Calculated properties

## MnCoGe4 (space group Aea2)
r2SCAN results
D_calc: 7.18 g/cm³
formation energy with respect to competing phases: 154 meV/atom
atomization energy per atom: 3.88 eV/atom
electronic density of states at the Fermi level N(EF): 0.31 per eV per atom

## tetragonal IrLuZnZr (space group P4/nmm, no. 129)
r2SCAN results
D_calc: 11.41 g/cm³
atomization energy per atom: 5.34 eV/atom
electronic density of states at the Fermi level N(EF): 0.414 per eV per atom

## tetragonal Co3FeP2 (space group P4mm, no. 99)
r2SCAN results
D_calc: 7.42 g/cm³
formation energy with respect to competing phases: 77 meV/atom
atomization energy per atom: 4.64 eV/atom
electronic density of states at the Fermi level N(EF): 0.18 per eV per atom

## hexagonal B2Co3Ta (space group P6/mmm, no. 191)
r2SCAN results
D_calc: 10.88 g/cm³
formation energy with respect to competing phases: 93 meV/atom
atomization energy per atom: 6.08 eV/atom
electronic density of states at the Fermi level N(EF): 0.44 per eV per atom